DFT results

BaSrScNbO6 (P4/nmm), -3.6% uniaxial strain along [110], other dimensions held by DFT-PBE -> uniaxial stress (tension positive) -12.79 GPa
Ta2O5 (Cmmm, No. 65), ε_[001] = +3%, uniaxial by DFT-PBE -> uniaxial stress (tension positive) 18.02 GPa
Co4AgCu3 (I4/mmm), +2.4% uniaxial strain along [001], other dimensions held by DFT-PBE (remark: doubtful) -> uniaxial stress (tension positive) 4.759 GPa
SnCs2GeI6 (P4/m, No. 83), ε_[001] = -2%, uniaxial by DFT-PBE -> uniaxial stress (tension positive) -0.669 GPa
FeI3O9 (P6_3, No. 173), uniaxially strained by +2.4% along [0001], zero transverse strain by DFT-PBE (remark: not the ground state) -> uniaxial stress (tension positive) 0.614 GPa
CuPt3 (Pmmm, No. 47), ε_[001] = -2.4%, uniaxial by DFT-PBE (remark: doubtful) -> uniaxial stress (tension positive) -6.080 GPa
Cd5Mg3 (P3m1, No. 156), ε_[1-100] = -3%, uniaxial by DFT-PBEsol -> uniaxial stress (tension positive) -1.183 GPa
RbCuTiN2 (P-4m2), +1.5% uniaxial strain along [001] by DFT-PBEsol (remark: doubtful) -> uniaxial stress (tension positive) 1.582 GPa
Cu4AuPd3 (Pmm2, No. 25), ε_[001] = -3%, uniaxial by DFT-PBEsol (remark: doubtful) -> uniaxial stress (tension positive) -6.102 GPa
SnPbLi2 (P4/mmm, No. 123), uniaxially strained by +3% along [110], zero transverse strain by vdW-DF-cx -> uniaxial stress (tension positive) 1.622 GPa
Ni2Pd (Immm, No. 71), ε_[001] = +0.75%, uniaxial by DFT-PBE (remark: doubtful) -> uniaxial stress (tension positive) 0.949 GPa